Simulation summary

formula, system, functional, remark, result
CHCN* dissociation into CH* and CN* on the Co/Si-terminated CoSi2(110) surface, -, RPBE//rev-vdW-DF2, not checked against measurements, reaction energy with each species adsorbed separately 0.24 eV
the reaction CoH(PF3)4* → Co(PF3)4* + H* on Co/Si-terminated CoSi(100) precovered with 12.8 Si per nm², 1.56 nm² cell, rev-vdW-DF2, this method puts whole depositions too far uphill, reaction energy with each species adsorbed separately -0.97 eV
the reaction H2* → 2 H* on Mo(321) precovered with 7.2 Br per nm², 1.11 nm² cell, RPBE//rev-vdW-DF2, not checked against measurements, reaction energy with each species adsorbed separately -1.27 eV
splitting of surface-bound cyclo[C(CHCO)CHCHCHCH] into the adsorbed fragments cyclo[C(CH)CHCHCHCH] and CO on rhodium (100), -, optB88-vdW//rev-vdW-DF2, not checked against measurements, reaction energy with each species adsorbed separately -0.51 eV
O3(a) → O2(a) + O(a) on Ru(10-15) precovered with 2.2 trimethylenemethane/nm², "1.35 nm² cell, tmm: trimethylenemethane", optB88-vdW//rev-vdW-DF2, not checked against measurements; an adsorbed state may be short-lived; it may split as it lands; the layer rearranges into a lower form than its reference; the layer has a lower arrangement that the search missed; the search may have missed a lower arrangement of the layer, reaction energy with each species adsorbed separately -3.34 eV
MgF2(110), "ligand transfer F* + BCl3 → Cl* + BFCl2, which hands Cl to a top Mg atom (originally bonded to 5 F), 1.58 nm² cell", r2SCAN+rVV10, not checked against measurements; the ligand ends on another atom, reaction energy from the deepest bound state found to the separated products 0.99 eV
α-cristobalite SiO2(101) with 4.9 single silanols per nm², "reaction O-H* + O-Zr(NMe2)3* → (O)2Zr(NMe2)2* + HNMe2 (later ligand exchange; following O-H* + Zr(NMe2)4 → O-Zr(NMe2)3* + HNMe2; the grafted Zr is bonded to one O and one OH of the surface), 1.63 nm² cell", rev-vdW-DF2//r2SCAN+rVV10, not checked against measurements; the starting surface has a lower form, "reaction energy to the separated products -0.18 eV; reaction energy to the separated products, at the best site found -0.31 eV; ΔE to the adsorbed products (before desorption) -1.05 eV; gaseous product desorption energy 0.87 eV"
GaF3(01-12) at its fivefold site, "ligand transfer F* + BCl3 → Cl* + BFCl2, which hands Cl to a top Ga atom (originally bonded to 5 F; already with 1 Cl in place of as many F), 2.01 nm^2 surface supercell", ωB97M-V//r2SCAN+rVV10, not checked against measurements; other bonds change too; the ligand ends on another atom, energy of reaction between the separated reactants and the separated products -1.05 eV; E_des of the gaseous product 0.15 eV
clean Cu(110), "reaction CoCp(CO)2 → Co(C5H5)(CO)* + CO* (dissociative adsorption), periodic surface cell, 1.08 nm²", r2SCAN+rVV10, not checked against measurements, "energy of reaction, from isolated reactants to product -2.21 eV; reaction energy at the most stable site found, from separated reactants to product -2.29 eV"
CH3I* dissociation to CH3* + I* on the (110) face of Al-terminated D0₂₃ (ZrAl3-type) ZrAl3, -, optB88-vdW//rev-vdW-DF2, not checked against measurements, reaction energy with each species adsorbed separately -1.89 eV
the reaction SiH2Cl2* → SiHCl2* + H* on Ni/Si-terminated NiSi(111) precovered with 0.6 iPr-dad per nm², "1.54 nm² cell, iPr-dad: 1,4-diisopropyl-1,4-diazabutadiene", optB88-vdW//rev-vdW-DF2, not checked against measurements, reaction energy with each species adsorbed separately -1.35 eV
reaction H2* + Cl* → HCl* + H* on Al-terminated RuAl(100) precovered with 5.6 Cl per nm², cell cross-section 1.07 nm^2, rev-vdW-DF2, not checked against measurements; an adsorbed state may be short-lived; the search may have missed a lower arrangement of the layer, reaction energy with each species adsorbed separately 0.51 eV
otherwise H-terminated Ge(001)-(2×1), "reaction Br* + H* → HBr(g) (recombinative desorption) at facing atoms of two dimer rows (Ge-Br and Sn-H), periodic surface cell, 2.56 nm²", HSE06-D3(BJ)//r2SCAN+rVV10, "not checked against measurements; a state with two lone dangling bonds may have a lower, spin-polarized form", ΔE_rxn (separated products) 2.34 eV
the reaction NH3* + O* → NH2* + OH* on Ir(111) precovered with 6.8 CN per nm², 1.03 nm² cell, r2SCAN+rVV10//rev-vdW-DF2, "not checked against measurements; the layer rearranges into a higher form than its reference, and a lower one may exist; the search may have missed a lower arrangement of the layer", reaction energy with each species adsorbed separately 0.82 eV
elementary step CH3CH(CH3)CH3* + * → CH3CH(CH2)CH3* + H* on Ni2Al3(10-11) with Al termination, -, rev-vdW-DF2, not checked against measurements, reaction energy with each species adsorbed separately -0.37 eV
Ti(CH3)Cl3(a) → Ti(CH3)Cl2(a) + Cl(a) on Ti5Si3(0001)-Si/Ti, -, rev-vdW-DF2, this method puts whole depositions too far uphill; the program warned about an electronic state, reaction energy with each species adsorbed separately -1.91 eV